Calculated properties

Compound	System	Theory	Remark	Result
amorphous indium gallium zinc oxide with an atomic ratio of In:Ga:Zn = 1:4:1	O atom (bonded to 3 Ga; to 1 In and 2 Ga without the defect; 2.43 Å from the defect) at interstitial H (charge -1; as a hydroxyl; nearest metals Ga at 2.4 Å, Ga at 2.7 Å, In at 2.8 Å, In at 3.0 Å and Ga at 3.1 Å)	r²SCAN	such values missed their lab check; a learned potential made the glass; metals trap two of the electrons, and in HSE06 such forms are almost never as stable as charge +1	¹⁷O quadrupolar coupling constant C_Q 2.45 MHz; EFG tensor asymmetry 0.52
amorphous In-Ga oxide (In:Ga = 2:1)	O atom (bonded to 3 In and 1 Ga; 3.70 Å from the defect) at interstitial H (charge -1; as H on metal; nearest metals In at 1.8 Å, Ga at 2.5 Å, Ga at 2.8 Å, Ga at 2.9 Å and Ga at 3.0 Å)	LAK on r²SCAN geometries	such values missed their lab check; a learned potential made the glass; usually not the lowest form at this charge; includes a lasting rearrangement of the glass	¹⁷O quadrupolar coupling constant C_Q 1.19 MHz
a-Ga-Zn-O (cation ratio Ga:Zn = 2:1)	O atom (bonded to 3 Ga and 1 Zn; 3.28 Å from the defect) at interstitial H (charge +1; as a hydroxyl; nearest metals Ga at 2.4 Å, Ga at 2.5 Å, Zn at 2.5 Å, Ga at 2.6 Å and Ga at 3.4 Å)	HSE06 on r²SCAN geometries	such values missed their lab check; a learned potential made the glass; includes a lasting rearrangement of the glass; the sign means little, as η is near 1	¹⁷O quadrupolar coupling constant C_Q 2.34 MHz
a-Ga-Zn-O (cation ratio Ga:Zn = 5:1)	O atom (bonded to 3 Ga and 1 Zn at 1.87 to 2.18 Å), defect-free, quenched sample 5	HSE06 on r²SCAN geometries	such values missed their lab check; a learned potential made the glass	¹⁷O quadrupolar coupling constant C_Q -2.98 MHz